Simulation summary

Calculations on the antiphase boundary on (110) in GaP (F-43m) (after sliding sideways from the ideal structure, under 2% compressive biaxial strain in the plane, repeated every 30 Å) with TASK on r²SCAN geometries (remark: not checked against measurements) yield a calculated band gap reduction of 0.419 eV, a valence-band offset relative to the perfect crystal (positive when the edge is higher) of 0.319 eV and a conduction band offset relative to the perfect crystal (positive upward) of -0.100 eV.